First-principles data

formula & symmetry & case & method & remark & result \\
\hline
alpha-Al2O3 & R-3c & C on O's site next to La on Al's site, charge +1, spin 1/2, about C1 symmetry, nucleus: O with 3 Al at 1.82 to 2.14 Å, 2.35 Å from the atom with the most spin & r2SCAN on HSE06 geometries & this charge is never the stable one; in a test radical the isotropic part was over 25% off the all-electron value & ¹⁷O A$_{iso}$ -92.7 MHz; ¹⁷O dipolar hyperfine coupling T (A∥ = a$_{iso}$ + 2T) -21.2 MHz \\
hafnium oxide (HfO$_{2}$) & Pca2$_{1}$ & Y$_\text{Hf}$ defect, charge 0, spin 1/2, about C1 symmetry, nucleus: O with 2 Hf at 2.02 to 2.13 Å and 1 Y at 2.43 Å, 2.34 Å from the atom with the most spin & DD-PBE0 on HSE06 geometries & a lower, rearranged state exists; the defect's images may have set the spin's place; the electron may be partly the host's own & ¹⁷O A$_{iso}$ -38.4 MHz; ¹⁷O dipolar hyperfine coupling T (A∥ = a$_{iso}$ + 2T) -59.1 MHz; ¹⁷O quadrupolar coupling constant C$_{Q}$ -6.08 MHz; atomic spin population (Voronoi partitioning) 0.368 electrons \\